Task: estimate the r²SCAN result for In2 La1 (Imma).
Answer: mean atomic volume 28 Å³/atom

Task: estimate the the study of a defect in HSE06 (with r²SCAN's lattice and size correction) result for an oxygen interstitial in scheelite-type scandium orthovanadate (I41/a).
Answer: donor ionisation energy EC − ED calculated with HSE06 2.85 eV, EA − E_VBM of the defect (HSE06) 2.80 eV and distance of the deepest charge transition level from the closer band edge, calculated with HSE06 1.30 eV

Q: What does r²SCAN give for Co13 Pd2 (P-1)?
A: The theoretical density is 9.31 g/cm3, the E_hull (compound itself excluded from the hull) is 45 meV per atom, the cohesive energy per atom is 4.60 eV atom⁻¹ and the electronic DOS g(EF) is 0.80 per eV per atom.

Task: estimate the r²SCAN result for Hf1 N1 Zr1 (Pmn21).
Answer: mean atomic volume 16 Å³/atom

Q: What does r²SCAN give for B2 Be2 W3 (Immm)?
A: The mean atomic volume is 10 Å³/atom.

Q: What does HSE give for bismuth copper selenium oxide (BiCuOSe) (P4/nmm)?
A: The calculated bandgap energy is 1.2 eV.
Experiment gives BiCuOSe (P4/nmm) a band gap of 0.8 eV (ZrSiCuAs type, indirect).

Task: estimate the r²SCAN+rVV10 result for Rb1 S4 Se1 (P-1).
Answer: mean atomic volume 28 Å³/atom

Task: estimate the HSE result for rubidium metatitanate (Rb2TiO3) (Cmce).
Answer: calculated direct band gap 5.68 eV

Q: What does HSE give for SmMoO4Br (C2/m) (remark: 4f levels left out)?
A: The calculated bandgap energy is 2.8 eV.

Task: estimate the r²SCAN result for Ga1 Ge1 In1 Y2 (120) (Pmc21).
Answer: surface energy σ 1.1 J m⁻²

Task: estimate the r²SCAN result for La4 O24 Te3 Ti5 (P1).
Answer: E_f -2.8 eV atom⁻¹

Task: estimate the the study of a defect in HSE06 (with r²SCAN+rVV10's lattice and size correction) result for Cl on Se's site in GaAlSe3 (Cc).
Answer: donor ionisation energy EC − ED calculated with HSE06 0.73 eV, EA − E_VBM of the defect (HSE06) 1.80 eV and distance of the deepest charge transition level from the closer band edge, calculated with HSE06 0.73 eV